Task: estimate the r²SCAN result for B1 barium monoselenide (under 1 GPa).
Answer: hole effective mass (harmonic mean over directions) 0.497 m_e

Q: What does optB88-vdW give for Nb2O10TaV (space group Amm2) (remark: doubtful)?
A: The hole effective mass (harmonic mean over directions) is 2.530 m_e.